DFT results

15R-ZnS (space group R3m) (started as R3m (form 2)) was studied in PBE, where its energy relative to the R3m (form 1) structure equals 0.20 meV/atom.